Simulation summary

[hybrid DFT (HSE06)] 4H-CSi, nitrogen–oxygen defect pair (N_C–O_i), 4H polytype, charge 0, spin 1/2, on the quasi-cubic site of C, about Cs symmetry, nucleus: C with 4 Si at 1.88 to 1.91 Å, 3.51 Å from the atom with the most spin, mean of 2 alike (remark: this charge is never the stable one): smallest-magnitude principal value of the ¹³C hyperfine tensor = 17.7 MHz, middle principal component of the carbon-13 HFC tensor (ordered by magnitude) = 18.0 MHz, largest-magnitude principal component of the carbon-13 HFC tensor = 18.6 MHz, part of the ¹³C hyperfine constant a_iso due to core-electron spin polarization = 0.56 MHz
[hybrid DFT (HSE06)] C [Fd-3m], B on C's site next to a vacancy of C, charge 0, spin 1/2, about Cs symmetry, nucleus: C with 4 C at 1.53 to 1.55 Å, 2.43 Å from the atom with the most spin, mean of 2 alike (remark: may be spin-contaminated): smallest-magnitude principal value of the ¹³C hyperfine tensor = 22.1 MHz, middle principal component of the carbon-13 HFC tensor (ordered by magnitude) = 22.2 MHz, largest-magnitude principal component of the carbon-13 HFC tensor = 34.9 MHz, part of the ¹³C hyperfine constant a_iso due to core-electron spin polarization = -4.02 MHz